DFT results

InAl2BSb4(11-20) surface [R3m], 6.3 Å film | DFT (LDA) | surface energy 0.4 J/m2
TiO2 [Pnma], (001) surface, 18.0 Å film | DFT (r2SCAN) | surface energy 0.8 J/m2 [experiment: TiO2 (rutile, P42/mnm): mean surface energy = 2.2 J/m² (anhydrous surface)]
PbF2(111) surface [Fm-3m], 17.0 Å film | DFT-PBE (remark: doubtful: it includes the strain energy of another functional's geometry) | surface energy 0.2 J/m2
ordered In0.5Al0.25Ga0.25P(010) surface [Cm], 10.1 Å film | DFT-PBE | surface energy 0.7 J/m2
AgIn(100) surface [C2/m], 12.2 Å film | DFT-PBE | surface energy 0.4 J/m2
Co2Cu [P2/m], (001) surface, 6.1 Å film | rev-vdW-DF2 (remark: doubtful: it includes the strain energy of another functional's geometry) | surface energy 1.9 J/m2
TiSnO4(100) surface [I-4m2], 7.7 Å film | DFT-PBEsol | surface energy 0.7 J/m2
W3Re [R-3m], (0001) surface, 5.4 Å film | DFT (r2SCAN) (remark: doubtful: it includes the strain energy of another functional's geometry) | surface energy 3.6 J/m2
GdN(110) surface [Fm-3m], 10.4 Å film | DFT-PBEsol | surface energy 2.0 J/m2
scheelite CaWO4(001) surface, 8.6 Å film | PET-OMat-S (machine-learned potential) | surface energy 0.4 J/m2
zinc-blende GaP [F-43m], (110) surface, 5.8 Å film | WC | surface energy 0.9 J/m2 [experiment: surface energy = 1.9 J/m² (zinc-blende, (110) face)]
NbZrCN [P4/mmm], (110) surface, 6.7 Å film | PET-OMat-S (machine-learned potential) | surface energy 1.2 J/m2
Rb2SiF6(110) surface [Fm-3m], 9.2 Å film | SevenNet-l3i5 (machine-learned potential) | surface energy 0.2 J/m2
C16 Zr2Fe(101) surface, 6.3 Å film | BLYP (remark: doubtful: it includes the strain energy of another functional's geometry) | surface energy 1.5 J/m2
Li2AgSb [Cmcm], (100) surface, 4.0 Å film | PET-OMat-S (machine-learned potential) | surface energy 0.4 J/m2
Zr3CN2(010) surface [Immm], 9.3 Å film | DFT-PBEsol (remark: doubtful: it includes the strain energy of another functional's geometry) | surface energy 1.6 J/m2